DFT results

Calculations on an O atom (neighbours Zn at 2.07 Å (which has 4 O), In at 2.12 Å (6 O), In at 2.15 Å (6 O), In at 2.17 Å (5 O)) in melt-quenched amorphous InGaZnO4 (quench rate 270 K/ps) (defect-free, quenched sample 5) with HSE06 ΔSCF on r2SCAN geometries (remark: not checked against measurements; a learned potential made the glass) yield an O 1s core-level binding energy shift relative to the O average in the defect-free film of 0.04 eV.